First-principles data

Compound, Symmetry, Case, Theory, Unrelaxed formation energy [eV], Change of net moment [μB]
PdNiAs, #189, "neutral V_Ni defect, Ni-rich", DFT (r2SCAN), 0.45, 0.0
FeBa3N3, #176, "neutral V_Ba defect, Ba-rich", DFT (r2SCAN), 3.27, 1.9